Simulation summary

HISS gives a Ga vacancy near the interface of Al2O3 on GaN(0001) (depth 1.6 Å in GaN, interface 2 = N-polar (000-1) GaN meeting Al2O3, 4 N nearest neighbours) (remark: one site in one model; the defect moves or rebonds away from this site; not converged with the cell's size; the same calculation in HSE06 missed its lab check) a transition level above valence band of GaN (+4/+3) of 0.85 eV.
HSE predicts that N-vacancy defect near the interface between SiO2 and GaN(1-100) (in GaN, 1.8 Å from interface 2, bonded to 4 Ga atoms) (remark: one site in one model; one charge is only metastable; the defect moves or rebonds away from this site; this method missed its lab check) has a transition level above valence band of GaN (+1/0) of 4.16 eV, a transition level below conduction band of GaN (+1/0) of -0.95 eV, a transition level above valence band of amorphous SiO2 (+1/0) of 5.43 eV, a transition level below conduction band of amorphous SiO2 (+1/0) of 2.04 eV, a transition level above valence band of GaN (+1/-1) of 3.65 eV and a transition level below conduction band of GaN (+1/-1) of -0.44 eV.
HSE predicts that a Ga dangling bond (backed by three N) with Si in place of the Ga near the interface of Si3N4 on the polar faces of GaN (0.6 Å into the GaN from interface 1, the Ga face, (0001), of GaN against Si3N4) (remark: one site in one model; the defect moves or rebonds away from this site; a nearby site is lower; its depth differs with its charge; this method missed its lab check) has a transition level above valence band of GaN (+2/+1) of 1.99 eV.
HISS gives an N vacancy with added F near the interface of pseudomorphic Al0.25Ga0.75N on GaN(0001) (1.6 Å into the GaN from interface 1, the Ga face, (0001), of GaN against Al0.25Ga0.75N) (remark: one site in one model; the same calculation in HSE06 missed its lab check) a transition level above valence band of GaN (+2/0) of 3.16 eV.